First-principles data

When Li(H2SeO3)(HSeO3) in #7 is calculated with PBEsol, the heat of formation is -1.13 eV atom⁻¹. As measured, it has a formation enthalpy of -1.1847 eV/atom (single crystal, 298.15 K, solution calorimetry).